[RPBE//rev-vdW-DF2] MoO2Br2 adsorbed on Mo/Si-terminated tetragonal MoSi2(110) (remark: the same calculation in rev-vdW-DF2 missed its lab check on binding energies): ΔG_ads (harmonic approximation, 200 °C, 10 Pa) = -0.68 eV, ΔG_ads (harmonic approximation, 300 °C, 10 Pa) = -0.38 eV, ΔG_ads (harmonic approximation, 400 °C, 10 Pa) = -0.09 eV
[harmonic transition-state theory on RPBE//rev-vdW-DF2] reaction Zr(CH2)(CH3)Cp2* → Zr(CH3)Cp2* + CH2* on Al-terminated D023-ZrAl3(110) (remark: the barrier may be too low, as DFT didn't follow the whole path): log10(k_f/s⁻¹) at 200 °C = 4.8, log10(k_f/s⁻¹) at 300 °C = 6.3, log10(k_f/s⁻¹) at 400 °C = 7.3, log10 of the reverse rate constant in s⁻¹ at 300 °C, per site at unit coverages = 5.5